DFT results

aminated monoclinic HfO2(001), with 3.8 bridging NH2 and 3.8 bridging OH per nm², C atom (in C7H5CoO2; bonded to O and Co) of reacted CoCp(CO)2 (turned into C7H7CoNO2 (with NH2 from the slab, on Hf)), coverage 0.95 per nm² by PBEsol ΔSCF on r2SCAN+rVV10 geometries (remark: its lab check passed, but had no case like this; the surface is metastable, as it has a lower form; other products may be lower; less sure, as electrons probably drifted into a level that the hole pulls down) => EB(C 1s) (adsorbate-free surface E_vac = 0, calibrated to one experimental line) 290.61 eV
adsorbate-free Al(111), reaction CoCp(CO)2 → Co(C5H5)(CO)* + CO* (dissociative adsorption), 1.10 nm² cell by r2SCAN+rVV10 (remark: this method missed its lab check on barriers; a higher saddle may lie on the way) => surface reaction barrier from the adsorbed reactant, E_act 1.07 eV, energy of the transition state above the separated reactants -0.26 eV, barrier for the reverse reaction 0.32 eV
O-vacancy center plus extra F in the near-interface region of the GeO2/Ge(001) structure, 0.4 Å into the amorphous GeO2 from interface 1 by HISS (remark: one site in one model; shallow levels aren't counted) => thermodynamically stable charge state with the Fermi level at the Ge valence band maximum 1 e, thermodynamically stable charge state for EF at the Ge CBM -1 e
amorphous HfO2 on amorphous InGaZn4O7, Zn atom (bonded to 4 O at 1.93 to 2.03 Å; 2.7 Å from the defect's centre; 0.3 Å into the amorphous HfO2 from the interface) at an O vacancy (charge +2; 2.0 Å into the amorphous InGaZn4O7 from the interface) in a stack by r2SCAN ΔSCF on HSE06 geometries (remark: atoms' shifts narrowly missed their lab check; one small model of the interface; includes a wider rearrangement of the stack; atoms move off their sites) => ΔBE (Zn 2p, same atom, with defect minus without) 0.41 eV